r²SCAN+rVV10 shifted to the HSE06 gap gives La7RuCl12 in R-3 a refractive index n (λ → ∞) of 3.40, an ε_inf of 11.6, an optical constant n at 589 nm of 1.75, a zero-frequency electronic birefringence Δn(0) of 1.697, a birefringence at 589 nm of 0.106 and an absorption threshold for vertical transitions at α = 1 μm⁻¹ of 0.41 eV.